ordered Ta0.75Nb0.25C (Cmmm, #65) by SevenNet-l3i5 (machine-learned potential) → relative energy E_rel (reference: I4/mmm ordering) 0.640 meV per atom